Computed values

Q: What does DD-r2SCAN give for interstitial F in ZrSiO4 in I41/amd (in the lowest form on its migration path) (remark: a rival form or path lies close; not checked against measurements)?
A: The lowest eigenvalue of the elastic dipole tensor in charge state +1, with the Fermi level at the VBM (positive for lattice expansion) is 3.9 eV, the P_2 (principal elastic dipole components ordered P_1 ≤ P_2 ≤ P_3, positive = expansive), q = +1, E_F = E_VBM is 16.3 eV and the largest eigenvalue of the defect force-dipole tensor at charge +1, with the Fermi level at the valence band edge (positive when the defect expands the lattice) is 19.8 eV.

Task: estimate the r2SCAN+rVV10 result for a single Ti adatom at a close-packed step of Pt(100) (remark: the adatom is metastable, as it's lower once it enters or rearranges the surface).
Answer: distance to the nearest Pt atom at the step's foot 2.45 angstrom, net Bader charge at the bottom of the step 1.57 e and absolute Hirshfeld spin magnetic moment at the base of the step 0.00 Bohr magnetons

Task: estimate the ωB97M-V//ωB97X-D3(BJ) result for the gas-phase dissociation MoCl5(OSiMe3)⁺ → MoCl5 + OSiMe3⁺ (rearranged) (remark: not checked against measurements; the ion is at best metastable).
Answer: dissociation energy at 0 K -0.96 eV

Task: estimate the HISS result for F_i in bixbyite indium oxide (total spin moment of 2 μB in the +1 charge state and 1 μB in the 0 charge state) (remark: the same atoms are lower as another defect; such barriers missed their lab check, and real ones can be far lower).
Answer: classical electron-capture energy barrier from the crossing of the configuration-coordinate curves, initial charge +1 0.42 eV

Q: What does ωB97M-V/SMD//B3LYP-D4 give for the Ge–H bond of Ge(SiH3)3–H, a SiGe cluster model, cleaved by HF2⁻ with NH4⁺ in water (1 M pre-complexed etchant, +3 explicit H2O, direct reaction, no adduct formed) (remark: this method missed its lab check; ωB97M-V's barriers for Ge and SiGe are far above those from measured etch rates)?
A: The ΔE‡_elec(gas) contribution to ΔG‡ (25 °C) is 111.0 kJ/mol, the implicit solvation term in ΔG‡ (25 °C) is -24.4 kJ/mol, the ZPE part of the Gibbs barrier (25 °C) is -0.7 kJ/mol, the thermal enthalpy contribution to the Gibbs free energy of activation at 25 °C is 3.6 kJ/mol and the entropic contribution (−TΔS‡) to the Gibbs free energy of activation at 25 °C is 45.9 kJ/mol.

Task: estimate the r2SCAN+rVV10//rev-vdW-DF2 result for the reaction Ta((CH3)3CN)(N(CH3)2)2(NH)* + H* → Ta((CH3)3CN)(N(CH3)2)(NH)* + HN(CH3)2* on N-terminated ε-TaN(10-11) (remark: the same calculation in rev-vdW-DF2 missed its lab check).
Answer: E_act vs. separately adsorbed reactants 2.14 eV

Q: What does r²SCAN give for Au_Ga in CuAu-I ordered In0.5Ga0.5As in P-4m2 (In and Ga in alternate (001) planes (the real alloy is mostly random), charge 0, atom: As with 1 Ga at 2.43 Å, 1 Au at 2.52 Å and 2 In at 2.64 Å, 2.5 Å from the defect)?
A: The ground-state partial charge on arsenic from Bader analysis is -0.45 e and the Δq_Bader(As) relative to the pristine bulk is 0.24 e.

Q: What does HSE06 ΔSCF on r2SCAN+rVV10 geometries give for an O atom (bonded to C and Si, and to Ge of the surface) of intact adsorbed SiMe3(OMe) on bare Ge(100), with buckled dimers (p(2×2)) (coverage 0.78 per nm²) (remark: its lab check passed, but had no case like this)?
A: The O 1s core ionization energy (relative to the vacuum level of the surface with no adsorbate, calibrated using one experimental peak) is 537.87 eV.